DFT results

[DFT-PBEsol] AlAu2Ag2 (C2/m, no. 12): average bond length from Au to its 12 closest atoms = 2.865 Å, average bond length from Ag to its 12 closest atoms = 2.857 Å
[DFT-HSE06] Ga2Au2GeO6 (C2/m, no. 12), at 9 GPa: atomic volume = 12.0 Å^3/atom
[DFT-HSE06] ZnO (I4/m, no. 87): computed band-gap energy = 2.80 eV; vs experiment: ZnO (hexagonal): band gap = 3.44 eV (direct, at low temperature)
[DFT-r2SCAN] CuPdSi2 (P4/mmm, no. 123): density of electronic states g(E) within roughly 0.2 eV on either side of the Fermi level = 0.374 states/eV per atom, free-carrier plasma energy averaged over all directions = 8.188 eV, Drude plasma frequency for light polarized in the basal plane = 8.216 eV, c-axis Drude plasma frequency = 8.133 eV, direction-averaged ρλ = 7.032 10⁻¹⁶ Ω m², product of resistivity and electron mean free path in the ab plane = 6.929 10⁻¹⁶ Ω m²
[mTASK] AuTa2 (I4/mcm, no. 140): density of electronic states g(E) within roughly 0.2 eV on either side of the Fermi level = 0.604 states/eV per atom
[HSE06+D3(BJ)] Sb2Sc2SeS3Te2 (Cm, no. 8): computed band-gap energy = 1.00 eV
[DD-r2SCANH] zinc-blende CdS (F-43m, no. 216), +2.4% uniaxial strain along [111]: computed band-gap energy = 2.53 eV; vs experiment: unstrained CdS (sphalerite, F-43m): band gap = 2.42 eV (298 K)
[DFT-PBEsol] Rb2Na2SeTe (P4mm): static relative permittivity = 8.8
[DFT-HSE06] GaCa2AgTe4 (I-42m, no. 121): atomic volume = 37.6 Å^3/atom
[DFT-r2SCAN] AuKS (Pnma, no. 62): mean electronic dielectric constant ε∞ = 3.962, long-wavelength refractive index n∞ averaged over polarisation directions = 1.991
[AM05] Ti3C2N (P-3m1), +2.4% uniaxial strain along [1-100]: computed band-gap energy = 0.00 eV
[r2SCAN-L] Cu2Sb-type AlMnGe, +1% uniaxial strain along [001]: density of electronic states g(E) within roughly 0.2 eV on either side of the Fermi level = 0.341 states/eV per atom, spin polarization near the Fermi level = 29.33 %, maximum site-projected spin moment = 2.284 μ_B; vs experiment: unstrained AlMnGe (Cu2Sb type, P4/nmm): ordered moment = 1.7 μB (for Mn, M(I) site)
[r2SCAN+D3(BJ)-ATM] TaSnSSe3 (P3m1), +3% shear strain between [11-20] and [1-100]: density of electronic states g(E) within roughly 0.2 eV on either side of the Fermi level = 0.364 states/eV per atom, strain energy per atom = 3.283 meV/atom, shear component of the stress tensor = 1.473 GPa
[WC] Fe2RuIn3 (P4/mmm): computed band-gap energy = 0.00 eV
[DFT-r2SCAN] AlTlCu2SeS3 (P1, no. 1) (remark: without LO-TO splitting): ω_max(Γ) = 412 cm-1
[r2SCAN+SOC] B5P3AsSb (R3m, no. 160) (remark: doubtful: it includes the strain energy of another functional's geometry): heat of formation = -0.14 eV/atom